Sc$_3$Ga$_5$O$_{12}$ (Pc, monoclinic) was studied in r2SCAN meta-GGA, where its theoretical minimum vertical gap between the valence and conduction bands equals 4.11 eV.

YTi$_2$Ga$_4$ (I4/mmm, tetragonal) was studied in r²SCAN+rVV10, where its maximum atomic magnetic moment μ$_{max}$ equals 0.74 μ_B, its magnetization equals 0.00 T, its Fermi-level spin polarization magnitude equals 0.0 % and its energy gain of the FM state over the most stable alternative spin configuration equals -13 meV per magnetic atom.

AcIn (Pm-3m, cubic) was studied in r2SCAN meta-GGA, where its formation enthalpy equals -0.56 eV atom⁻¹.

Within r²SCAN+D4, Au4P2S6 (C2/m) is found to have a cell volume per atom of 22.6 Å³ per atom.

Within r2SCAN meta-GGA, PdAlGe (F-43m, cubic) is found to have a net magnetic moment μ of 0.00 μB/atom.

Within vdW-DF-cx, BiBrF$_2$ (Pmmn, orthorhombic) is found to have a theoretical band gap of 3.18 eV.

Within r2SCAN meta-GGA, Sc2O2S (P-3m1) is found to have a net magnetic moment μ of 0.00 μB/atom.

Within DFT (PBEsol), LiHfRhPt (F-43m, cubic) is found to have a net magnetic moment μ of 0.00 μB/atom.